First-principles data

Compound & Symmetry & System & Method & Nearest-neighbor distance averaged over Zn atoms [Å] & Nearest-neighbor distance averaged over Mg atoms [Å] \\
\hline
MgZnPI & #6 & 3 + 3 superlattice & PBEsol & 2.280 & 2.430 \\